First-principles data

* carbon in Fd-3m, substitutional technetium dopant (TcC), charge +1, spin 1, about Td symmetry, nucleus: Tc with 12 C at 1.84 to 2.58 Å, part of the defect and with the most spin: hybrid DFT (HSE06) (remark: transition-metal guests' couplings missed their lab check; the orbital term is left out, and may be large) ⁹⁹Tc principal hyperfine coupling constant of smallest magnitude -193 MHz, middle-magnitude principal component of the technetium-99 hyperfine interaction -193 MHz, largest-magnitude principal component of the technetium-99 hyperfine interaction -193 MHz, ⁹⁹Tc isotropic HFCC from core polarisation alone -69.3 MHz
* antiferrodistortive strontium titanium oxide, technetium atom occupying a titanium lattice site (TcTi), charge +1, spin 1, about C1 symmetry, nucleus: Tc with 6 O at 1.89 to 2.01 Å, part of the defect and with the most spin: hybrid DFT (HSE06) (remark: transition-metal guests' couplings missed their lab check; some of the distortion may be the host's own; the orbital term is left out, and may be large) ⁹⁹Tc principal hyperfine coupling constant of smallest magnitude -198 MHz, middle-magnitude principal component of the technetium-99 hyperfine interaction -396 MHz, largest-magnitude principal component of the technetium-99 hyperfine interaction -396 MHz, ⁹⁹Tc isotropic HFCC from core polarisation alone -77.1 MHz